{"formula": "VC", "sg": "P6₃/mmc, no. 194", "case": "started as wurtzite", "xc": "WC", "calculated Eg [eV]": 0.0, "lab value": "VC (NaCl type, Fm-3m): band gap 0 eV (a metal, no gap)"}